A Tc_Si center in 4H-SiC in P6₃mc, #186 (h configuration on the Si sublattice, M(q = 0) = 1 μ_B, M(q = -1) = 0 μ_B) was studied in HSE06 + one-dimensional multiphonon theory (remark: other routes probably dominate; such values missed their lab check badly, and real capture can be far faster), where its direct multiphonon capture cross-section at 300 K (electron capture at charge 0) equals 3.4e-18 cm², its direct multiphonon capture cross-section at 150 K (electron capture at charge 0) equals 3.8e-18 cm², its direct multiphonon capture cross-section at 450 K (electron capture at charge 0) equals 3.9e-18 cm², its direct multiphonon capture coefficient at 300 K (electron capture at charge 0) equals 6.7e-11 cm³/s and its activation energy of the capture cross-section near 300 K (electron capture at charge 0) equals 0.00 eV. Within r²SCAN+rVV10//rev-vdW-DF2, the reaction Mo(CO)2* → Mo(CO)* + CO* on Mo(111) (remark: the same calculation in rev-vdW-DF2 missed its lab check; the saddle has no imaginary mode on a rigid slab) is found to have an activation barrier from the adsorbed reactant of 0.34 eV. Within HSE06-D3//r²SCAN+rVV10, AlMe2(OiPr) adsorbed on fluorinated monoclinic HfO2(001), with 7.6 bridging F per nm² (adsorbed as the whole molecule, 0.95 per square nanometre) (remark: not checked against measurements; one of several forms of this termination; counts from the monomer, though the vapour can be largely dimers; the surface is metastable, as it has a lower form) is found to have an adsorption energy (negative if bound) of -3.02 eV. Within LAK on r²SCAN geometries, a Zn atom (with a share of the trapped electrons; neighbours O at 1.99, 2.00 and 2.07 Å; nearest metal Zn at 2.50 Å; 1.88 Å from the defect) at an O vacancy (charge 0; the missing O was bonded to 1 Ga and 3 Zn; nearest metals Zn at 1.5 Å, Zn at 1.6 Å, Zn at 1.9 Å, Ga at 2.6 Å and Zn at 3.1 Å) in amorphous In-Ga-Zn oxide (In:Ga:Zn = 1:3:6) (remark: such values missed their lab check; a learned potential made the glass; includes a lasting rearrangement of the glass) is found to have a quadrupole coupling C_Q of ⁶⁷Zn of -16.2 MHz and a field-gradient asymmetry η of 0.77. PF₃_ads on rhodium (111) was studied in detailed balance with unit sticking on r²SCAN+rVV10//rev-vdW-DF2 (remark: the same calculation in rev-vdW-DF2 missed its lab check on binding energies; the slab's lower magnetic state isn't used), where its log10 of the desorption rate constant in s⁻¹ (200 °C) equals -6.7, its log10 of the desorption rate constant in s⁻¹ (300 °C) equals -2.7 and its log10 of the desorption rate constant in s⁻¹ (400 °C) equals 0.1. B-doped wurtzite Ga₀.₇₅Sc₀.₂₅N with B on 4.17% of cation sites (σ = 0, monodomain, single SQS configuration, Ga₃₄Sc₁₂B₂N₄₈) was studied in HSE06 (remark: not checked against measurements), where its piezoelectric constant e33 equals 1.42 C/m², its piezoelectric constant e31 equals -0.48 C/m², its piezoelectric constant e15 equals -0.22 C/m² and its piezoelectric constant e31,f of a clamped film equals -1.10 C/m². HCOOH on Si(100)-(2×1) with each dimer atom capped by a single Cl (coverage 0.85 per nm², reacted: 1 of its O on 1 Si, its C on 1 Si, inserted into a surface bond, and in the surface 1 Si-Si bond opened) was studied in r²SCAN+rVV10 (remark: not checked against measurements; other products may be lower), where its reactive adsorption energy from the gas (negative if exothermic) equals -0.33 eV. Within LAK on r²SCAN geometries, an O atom (neighbours Zn at 2.05 Å (which has 4 O), Zn at 2.06 Å (4 O), In at 2.22 Å (5 O), In at 2.28 Å (5 O); H at 2.14 Å; 2.14 Å from the defect) at interstitial H (charge 0; as H on metal; nearest metals Zn at 1.8 Å, Zn at 1.9 Å, In at 2.1 Å, Zn at 2.1 Å and In at 3.2 Å) in amorphous oxide with a metal composition of In:Ga:Zn = 5:1:6 (remark: a learned potential made the glass; the structure isn't a minimum in HSE06; this form is never the stable one in HSE06) is found to have an isotropic ¹⁷O hyperfine coupling of -60.0 MHz, a principal ¹⁷O hyperfine value (smallest in size) of -31.0 MHz, a principal ¹⁷O hyperfine value (middle in size) of -31.0 MHz and a principal ¹⁷O hyperfine value (largest in size) of -117 MHz. the reaction dmbd* + O* → CH3C(CH2)C(CH2)CH2* + OH* on Ru(10-15) (dmbd: 2,3-dimethylbutadiene) was studied in harmonic transition-state theory on r²SCAN+rVV10//rev-vdW-DF2 (remark: the same calculation in rev-vdW-DF2 missed its lab check on barriers), where its log10 of the forward rate constant in s⁻¹ (200 °C, per site at unit coverages) equals -4.9, its log10 of the forward rate constant in s⁻¹ (300 °C, per site at unit coverages) equals -1.9, its log10 of the forward rate constant in s⁻¹ (400 °C, per site at unit coverages) equals 0.3 and its log10 of the backward rate constant in s⁻¹ (300 °C, per site at unit coverages) equals -0.8. The reaction F(g) → F(surface) on bare Ir(111) following fluorine adsorption, 3.9 × 10¹⁴ cm⁻² F added (0.76 nm² slab cell) was studied in rev-vdW-DF2//r²SCAN+rVV10 (remark: r2SCAN+rVV10 missed its lab check), where its mean reaction energy (from zero up to this coverage) equals -3.62 eV. gaseous W(O)H (name: hydridooxotungsten) was studied in ωB97M-V without VV10//ωB97X-D3(BJ), where its dipole moment equals 2.65 D. an additional F atom in a-TiSi (in one cell, at the highest saddle of the easiest endless path, with nearby atoms Ti 2.10, Ti 2.12, Ti 2.19, Si 2.28 Å away, without zero-point energy) was studied in r²SCAN (remark: not checked against measurements; a most stable site has a host atom moved to another place, and a lower one may have been missed; for H in metallic glasses such barriers are mostly above the measured ones; a learned potential made the glass), where its activation energy of diffusion equals 2.02 eV. Within ωB97X-D3(BJ), gaseous B(CH2tBu)Cl2⁺ (doublet, cation of: dichloro(neopentyl)borane) is found to have a Hirshfeld charge on the B atom of 0.22 e, a Hirshfeld charge on the neopentyl ligand of 0.62 e, a Hirshfeld charge on each Cl atom of 0.08 e, a Hirshfeld spin population on the B atom of 0.13, a Hirshfeld spin population on the neopentyl ligand of 0.73 and a Hirshfeld spin population on each Cl atom of 0.07. sp²-bonded a-BN with one extra Cu atom (net charge +1, Fermi energy at midgap, cell average over ground-state sites) was studied in r²SCAN (remark: not checked against measurements; the glass is a bond-switching model; the guest binds to a flaw of the glass in some cells; the glass settled further in some cells), where its solution energy (against bulk Cu) equals 0.81 eV and its solution energy (against a free Cu atom) equals -3.09 eV. The reaction MoO2Cl2 → MoO2Cl* + Cl* at a full inhibitor layer of diethyl sulfide (bound by Et2S → C2H5S* + C2H5*; 2.2 per nm²), less one molecule per cell, on bare TiN(100) surface (in-plane cell area 1.78 nm²) was studied in optB88-vdW//r²SCAN+rVV10 (remark: not checked against measurements), where its reaction energy (from the separated reactants to the adsorbed products) equals -3.51 eV. the gas-phase dissociative ionization e⁻ + SnMe3(NSi2H6) → SnMe2(NSi2H6) + CH3⁺ + 2 e⁻ was studied in PBE0-D3(BJ)//ωB97X-D3(BJ) (remark: not checked against measurements), where its thermochemical threshold energy at 0 K equals 12.87 eV. CH₃N* dissociation to CH₂N* + H* on the CoSi(100) surface exposing both Co and Si was studied in optB88-vdW//rev-vdW-DF2 (remark: the same calculation in rev-vdW-DF2 missed its lab check), where its activation barrier from the adsorbed reactant equals 0.75 eV. the gas-phase reaction H2O + Si(NH2)(OSiH3)3 → NH3 + Si(OH)(OSiH3)3 (second reactant: a molecular model of an amino group on oxide; surface modeled: silicon oxynitride) was studied in r²SCAN-D4//ωB97X-D3(BJ) (remark: not checked against measurements), where its reaction enthalpy at 298 K equals -45.5 kJ/mol. Within rev-vdW-DF2, Mn6 cluster adsorbed on monolayer WSe₂ (most stable structure located, not reacted with the substrate) (remark: the same calculation in r2SCAN+rVV10 missed its lab check; the program warned about an electronic state) is found to have an energy to detach one atom as an isolated adatom of 1.27 eV. Within HSE06, a Sn_Si center in α-quartz SiO₂ (charge -1, spin 1/2, about C1 symmetry, nucleus: O with 2 Si at 1.60 to 1.64 Å, 3.31 Å from the atom with the most spin) (remark: a lower, rearranged state exists) is found to have a principal ¹⁷O hyperfine value (smallest in size) of -14.8 MHz, a principal ¹⁷O hyperfine value (middle in size) of -14.9 MHz, a principal ¹⁷O hyperfine value (largest in size) of -18.6 MHz and a core-polarization part of the isotropic ¹⁷O hyperfine coupling of 0.51 MHz. Hf₀.₅Zr₀.₅O₂ (polar orthorhombic Pca2₁) doped with Gd on 6.25% of the cation sublattice and charge-balanced by vacancies on 1.56% of O sites (lattice-matched to the polar phase's (001) plane under +1% biaxial strain, own minimum-energy orientation, cation disorder from a single Hf₁₅Zr₁₅Gd₂O₆₃ SQS) was studied in r²SCAN (remark: not checked against measurements; 4f levels left out), where its theoretical band gap (counting any defect levels) equals 3.86 eV. Within PBEsol, wurtzite AlN with 12.5% Zn and 12.5% Si on the cation sublattice (σ = 0, monodomain, single SQS configuration, Al₃₆Zn₆Si₆N₄₈) (remark: not checked against measurements) is found to have an elastic constant C11 of 362 GPa, an elastic constant C12 of 134 GPa, an elastic constant C13 of 106 GPa, an elastic constant C33 of 356 GPa and an elastic constant C44 of 102 GPa. Within ωB97X-V, the gas-phase oxidative addition Ru(PhEt) + SiH4 → RuH(PhEt)(SiH3) (PhEt: ethylbenzene) is found to have a Hirshfeld charge on the Ru in the first reactant of 0.20 e. Within r²SCAN-D4//ωB97X-D3(BJ), the gas-phase ion-pair dissociation e⁻ + BBrI₂ → BI₂⁺ + Br⁻ + e⁻ (remark: not checked against measurements) is found to have a thermochemical threshold energy at 0 K of 7.63 eV. the aqueous [Ru(C₂O₄)(H₂O)₄]⁺/[Ru(C₂O₄)(H₂O)₄] redox couple (ligand, in any protonation state: oxalate) was studied in PBE0-D3(BJ)/SMD//B3LYP-D4 with no outer waters and a literature proton hydration energy (remark: the same calculation in ωB97M-V/SMD missed its lab check; the method's mean absolute error on like measurements is 0.38 V), where its standard reduction potential vs SHE equals 0.12 V. Within TASK, an O vacancy near the interface of amorphous Al2O3 on amorphous SiO2 (1.4 Å into the amorphous SiO2 from interface 2, at a site bonded to 1 Al + 1 Si) (remark: one site in one model; not converged with the cell's size; the same calculation in HSE06 missed its lab check) is found to have a transition level above valence band of amorphous Al2O3 (+2/0) of 2.95 eV. The reaction [S]* + Ta(NtBu)(NMe2)3 → NMe2* + [S]Ta(NtBu)(NMe2)2* (Ta(NtBu)(NMe2)3 = (tert-butylimido)tris(dimethylamido)tantalum) at a full inhibitor layer of butanethiol (bound by BuSH → C4H9* + S* + ½ H2; 2.7 per nm²) on clean W(110) (in-plane cell area 1.48 nm²) was studied in rev-vdW-DF2//r²SCAN+rVV10 (remark: not checked against measurements; the separated products may be too high), where its reaction energy (from the separated reactants to the separated products) equals 3.00 eV. Within ωB97M-V//ωB97X-D3(BJ), the gas-phase dissociation CH3CF=CH2⁺ → CH2=CF⁺ + CH3 (parent molecule: 2-fluoropropene) (remark: not checked against measurements) is found to have a dissociation energy at 0 K of 3.83 eV. The reaction Si-O + H2 → Si-H + H-O of one molecule with one Si-O bond in phosphorus-doped oxide (PSG) with 1 P per 8 Si (Si₃₂P₄O₇₄ cell) (at the saddle point, for one site chosen for a low-lying TS (bond length 1.63 Å, attacked Si neighbors: 4 O, leaving O neighbors: 2 Si, Si–O–Si angle: 132°)) was studied in r²SCAN+rVV10 (remark: the glass is a bond-switching model), where its Bader charge of the attacked Si equals 3.21 e, its Bader charge of the leaving O equals -1.52 e, its Bader charge of the molecule's attacking H equals -0.49 e and its Bader charge of the transferred H equals 0.44 e. Within HISS + transition-state theory with r²SCAN prefactors, O-site vacancy in amorphous quaternary In–Ga–Zn–O, In:Ga:Zn = 2:3:1 (simulation cell of 174 atoms, sample ID 3) (remark: a learned potential made the glass; not checked against measurements) is found to have an activation energy of the defect's diffusivity (charge +2, 100 to 400 °C) of 1.53 eV and a log10 of the diffusivity's Arrhenius prefactor in cm²/s (charge +2, 100 to 400 °C) of -1.7. the gas-phase reaction BMeCl2 → BMeCl + Cl was studied in r²SCAN-D4//PBE0-D3(BJ) (remark: not checked against measurements), where its bond dissociation enthalpy at 298 K equals 494.7 kJ/mol. An O atom (bonded to 2 In and 2 Zn; 3.52 Å from the defect) at interstitial H (charge -1; as a hydroxyl; nearest metals Zn at 2.5 Å, In at 2.6 Å, In at 2.7 Å, Zn at 2.8 Å and In at 2.8 Å) in amorphous indium zinc oxide with an atomic In:Zn ratio of 1:1 was studied in LAK on r²SCAN geometries (remark: such values missed their lab check; a learned potential made the glass; it may ionize in a larger cell; metals trap two of the electrons, and in HSE06 such forms are almost never as stable as charge +1; includes a lasting rearrangement of the glass; the sign means little, as η is near 1), where its quadrupole coupling C_Q of ¹⁷O equals 2.69 MHz.